Computed values

We ran PBEsol on the neutral Ge vacancy (VGe) (site 2 of 2) in Ge3N4 (germanium nitride) [P31c] (supercell of 28 atoms) and found that its mean outward shift of the defect site's first shell of neighbours is 0.048 Å and its largest shift of a host atom is 0.305 Å.
We ran PBE+D3(BJ) on the neutral Se vacancy (VSe) in TeSe [P3_221] (supercell of 24 atoms) and found that its mean outward shift of the defect site's first shell of neighbours is -1.156 Å and its largest shift of a host atom is 2.312 Å.
When a neutral Li vacancy in LiYHfZr [P3m1] (36-atom cell) is calculated with PBEsol, the mean outward shift of the defect site's first shell of neighbours is -0.008 Å and the largest shift of a host atom is 0.158 Å.
We ran r²SCAN on a neutral B vacancy (site 1 of 2) in beta-MoB2 [R-3m] (24-atom cell) and found that its mean outward shift of the defect site's first shell of neighbours is 0.099 Å and its largest shift of a host atom is 0.102 Å.
When the neutral O vacancy (VO) (site 3 of 3) in ordered Sn0.75Ge0.25O2 [Immm] (supercell of 24 atoms) is calculated with PBE, the mean outward shift of the defect site's first shell of neighbours is -0.073 Å and the largest shift of a host atom is 0.168 Å.
When the neutral Br vacancy (VBr) in ordered CsI0.5Br0.5 [I4/mmm] (-0.8% biaxial strain in the (001) plane, 32-atom supercell) is calculated with PBEsol, the mean outward shift of the defect site's first shell of neighbours is 0.042 Å and the largest shift of a host atom is 0.042 Å.
When a neutral Au-on-Bi antisite in Au2Bi [Fd-3m] (24-atom cell) is calculated with PBE, the mean outward shift of the defect site's first shell of neighbours is -0.054 Å and the largest shift of a host atom is 0.124 Å.
We ran PBE on a neutral Sn-on-Ir antisite defect (SnIr) in IrSn [P-3m1] (supercell of 36 atoms) and found that its mean outward shift of the defect site's first shell of neighbours is 0.106 Å and its largest shift of a host atom is 0.207 Å.